compound	system	functional	remark	result
SiH(SiH3)2-H + H2O2 reaction (aqueous Si-H oxidation, cluster model of Si)	cluster-continuum, 1 added explicit waters, etchant at 1 M, stepwise oxidative path	ωB97M-V/C-PCM//B3LYP-D4	this method missed its lab check; the change with temperature is unreliable	log10 of the Eyring rate constant per bond (s⁻¹) at 80 °C and 1 M etchant -12.0
Si-Cl bond cleavage in Si(SiH3)3-Cl (cluster model of halogen-etched Si) by aqueous HF2⁻	1 extra explicit H2O, 1 M etchant, associative mechanism	DLPNO-CCSD(T)/CBS//B3LYP-D4 plus ωB97M-V/SMD solvation	this method missed its lab check; the change with temperature is unreliable; with so few waters the barrier may be far off	log10 of the Eyring rate constant per bond (s⁻¹) at 80 °C and 1 M etchant 8.2
the aqueous cleavage of the Si-Ge bond of SiF3-Ge(GeH3)3 (a cluster model of SiGe) by OH⁻	3 further explicit waters, etchant at 1 mol/L, associative path	LC-ωPBE-D3(BJ)/SMD//B3LYP-D4	this method missed its lab check; the change with temperature is unreliable; rough, as its top isn't a saddle; ωB97M-V's barriers for Ge and SiGe are far above those from measured etch rates	log10 of the Eyring rate constant per bond (s⁻¹) at 80 °C and 1 M etchant 5.3
Ga–O scission reaction between H3PO4 and a water-solvated gallium silicate cluster (Ga(OH)2(H2O)-OSi(OH)3)	3 extra explicit H2O, [etchant] = 1 M, incoming ligand coordinates to the metal first	ωB97M-V/C-PCM//B3LYP-D4	this method missed its lab check; the change with temperature is unreliable; the metal has fewer neighbors than in many solids, so may react far more easily than its film; the metal may hold too few waters; ωB97M-V's barriers on metals are below measured ones; forms with a further bridge, which can be much lower, were left out	log10 of the Eyring rate constant per bond (s⁻¹) at 80 °C and 1 M etchant 7.6; log10 of the Eyring rate constant per bond (s⁻¹) at 160 °C and 1 M etchant 8.4
Ga-N bond breaking by HF2⁻(aq) in GaN modeled as a GaF2(H2O)-NHGa(OH)2(H2O) cluster	3 extra explicit H2O, [etchant] = 1 M, incoming ligand coordinates to the metal first	r²SCAN-D4/SMD//B3LYP-D4	this method missed its lab check; the change with temperature is unreliable; rough, as its top isn't a saddle; the metal has fewer neighbors than in many solids, so may react far more easily than its film; the metal may hold too few waters; ωB97M-V's barriers on metals are below measured ones; forms with a further bridge, which can be much lower, were left out	log10 of the Eyring rate constant per bond (s⁻¹) at 80 °C and 1 M etchant 4.1
the aqueous cleavage of the Si-H bond of SiH(GeH3)2-H (a cluster model of SiGe) by HF with H3O⁺	3 further explicit waters, etchant at 1 mol/L, its parts already together, direct path with no adduct	PBE0-D3(BJ)/SMD//B3LYP-D4	this method missed its lab check; the change with temperature is unreliable	log10 of the reaction rate per bond in 1/s from the Eyring equation at 80 °C with the preassociated etchant complex at 1 M -3.0
the aqueous cleavage of the Ga-O bond of Ga(OH)2(H2O)-OSi(OH)3 (a cluster model of a silicate of Ga) by HF	3 further explicit waters, etchant at 1 mol/L, a path on which the metal first binds the new group	r²SCAN-D4/SMD//B3LYP-D4	this method missed its lab check; the change with temperature is unreliable; the metal has fewer neighbors than in many solids, so may react far more easily than its film; the metal may hold too few waters; ωB97M-V's barriers on metals are below measured ones; forms with a further bridge, which can be much lower, were left out	log10 of the Eyring rate constant per bond (s⁻¹) at 80 °C and 1 M etchant 8.3
Si–O scission in SiO2 by F⁻(aq) with NH4⁺(aq) (cluster model: Si(OSiH3)3-OSiH3)	associative mechanism, 3 additional explicit waters, preformed etchant complex at 1 mol/L	ωB97M-V/C-PCM//B3LYP-D4	this method missed its lab check; the change with temperature is unreliable	log10 of the reaction rate per bond in 1/s from the Eyring equation at 80 °C with the preassociated etchant complex at 1 M -1.3
aqueous cleavage of the Ge-O bond of Ge(GeH3)(OH)2-OGeH3 (a cluster model of germanium's native oxide) by F⁻	1 M etchant, 3 more waters treated explicitly, associative channel	r²SCAN-D4/SMD//B3LYP-D4	this method missed its lab check; the change with temperature is unreliable	log10 of the Eyring rate constant per bond (s⁻¹) at 80 °C and 1 M etchant 1.6
H3PO4-mediated hydrolytic B-O cleavage of B(OH)F-OSi(OH)3 (a cluster representing borosilicate glass) in water	1 M etchant, 3 more waters treated explicitly, associative channel	PBE0-D3(BJ)/SMD//B3LYP-D4	this method missed its lab check; the change with temperature is unreliable; rough, as its top isn't a saddle	log10 of the Eyring rate constant per bond (s⁻¹) at 80 °C and 1 M etchant 5.6; log10 of the Eyring rate constant per bond (s⁻¹) at 160 °C and 1 M etchant 4.9
wet-chemical scission of the zirconium silicate model compound SiF3–OZr(OH)3 at its Si–O linkage by F⁻ in aqueous medium	1 M etchant, 3 more waters treated explicitly, associative channel	LC-ωPBE-D3(BJ)/SMD//B3LYP-D4	this method missed its lab check; the change with temperature is unreliable; the metal has fewer neighbors than in many solids, so may react far more easily than its film; the metal may hold too few waters; forms with a further bridge, which can be much lower, were left out	log10 of the Eyring rate constant per bond (s⁻¹) at 80 °C and 1 M etchant 6.3
Si–N bond scission by NH4⁺/HF2⁻ in water for the Si(NHSiH3)(OH)2-NHSiH3 cluster model of silicon nitride	associative mechanism, 3 additional explicit waters, preformed etchant complex at 1 mol/L	r²SCAN-D4/SMD//B3LYP-D4	this method missed its lab check; the change with temperature is unreliable; ωB97M-V's Si-N barriers are far below those from measured etch rates	log10 of the reaction rate per bond in 1/s from the Eyring equation at 80 °C with the preassociated etchant complex at 1 M 5.1
Ge-O bond breaking by OH⁻(aq) in GeO2 modeled as a Ge(OH)3-OGe(OH)3 cluster	1 M etchant, 6 more waters treated explicitly, associative channel	PBE0-D3(BJ)/SMD//B3LYP-D4	this method missed its lab check; the change with temperature is unreliable	log10 of the Eyring rate constant per bond (s⁻¹) at 80 °C and 1 M etchant 10.3
the aqueous cleavage of the Si-C bond of SiF3-C2H5 (a cluster model of a low-k film, as made or after a plasma) by F⁻	3 further explicit waters, etchant at 1 mol/L, associative path	LC-ωPBE-D3(BJ)/SMD//B3LYP-D4	this method missed its lab check; the change with temperature is unreliable	log10 of the Eyring rate constant per bond (s⁻¹) at 80 °C and 1 M etchant -8.1
the aqueous cleavage of the Zr-O bond of Zr(OH)3-OZr(OH)3 (a cluster model of ZrO2) by H3PO4	2 further explicit waters, etchant at 1 mol/L, a path on which the metal first binds the new group	ωB97M-V/C-PCM//B3LYP-D4	this method missed its lab check; the change with temperature is unreliable; another path, with a much lower barrier, may be taken instead; the metal has fewer neighbors than in many solids, so may react far more easily than its film; the metal may hold too few waters; ωB97M-V's barriers on metals are below measured ones; forms with a further bridge, which can be much lower, were left out	log10 of the Eyring rate constant per bond (s⁻¹) at 80 °C and 1 M etchant 2.3; log10 of the Eyring rate constant per bond (s⁻¹) at 160 °C and 1 M etchant 4.3
Ga–As bond oxidation in Ga(OH)2(H2O)-AsH2 (GaAs cluster model) by aqueous Cl2	1 M etchant, +3 explicit H2O, multi-step oxidation	LC-ωPBE-D3(BJ)/SMD//B3LYP-D4	this method missed its lab check; the change with temperature is unreliable; rough, as its top isn't a saddle; the metal has fewer neighbors than in many solids, so may react far more easily than its film; the metal may hold too few waters; ωB97M-V's barriers on metals are below measured ones	log10 of the Eyring rate constant per bond (s⁻¹) at 80 °C and 1 M etchant 9.7